DFT results

With DFT-PBEsol, we obtain for orthorhombic Al2BaB2O7 (Cmcm, no. 63) an average electron effective mass of 0.44 m_e.